DFT results

In₃AlP₂N₂ [Ima2]
functional: DFT-PBE
energy per atom referenced to the Amm2 atomic arrangement: -40.61 meV per atom

Hf3ZrN2 [Cc]
functional: DFT (LDA)
remark: doubtful: it includes the strain energy of another functional's geometry
energy per atom referenced to the Amm2 atomic arrangement: 0.144 meV per atom